Calculated properties

formula; symmetry; system; theory; calculated VBM–CBM gap [eV]
orthorhombic NiCsH; #63; lattice fixed to that of FrNiH; r2SCAN+rVV10; 0.0
rhombohedral LiKCsP; #160; -; DFT-HSE06; 0.3
orthorhombic AlInMg6; #38; -; DFT-HSE06; 0.0
rhombohedral Cd3Sb2S4Te2; #166; lattice fixed to that of Ca3Sb2S4Te2; DFT-r2SCAN; 0.7